Crystal & Symmetry & Case & Functional & Spin magnetic moment in the 0 charge state [Bohr magnetons] & Spin magnetic moment in the -1 charge state [Bohr magnetons] & Spin magnetic moment in the -3 charge state [Bohr magnetons] \\
\hline
polar orthorhombic hafnium dioxide & Pca2$_1$, no. 29 & (Si$_\text{Hf}$–Y$_\text{Hf}$) defect complex & HSE06 hybrid DFT & 1 & 0 & 0 \\